{"compound": "Mn₃Pt₂Fe₃ intermetallic", "space_group": "R-3m", "method": "HSE06", "remark": "not the ground state", "theoretical bandgap [eV]": 0.00}
{"compound": "C₆H₉N₃S₂", "space_group": "P2₁", "system": "at 0.5 GPa", "method": "rVV10", "volume per atom [Å³ per atom]": 10.9}
{"compound": "indium calcium germanide (In₂CaGe)", "space_group": "Fm-3m", "method": "PBEsol", "remark": "without LO-TO splitting", "maximum zone-center phonon frequency (no LO-TO splitting) [cm^-1]": 168}
{"compound": "tantalum nickel silicide (TaNiSi₂)", "space_group": "Cmcm", "method": "PBEsol", "remark": "doubtful: it relaxed to a cell whose proportions differ from the given one's by over 8%", "theoretical bandgap [eV]": 0.00}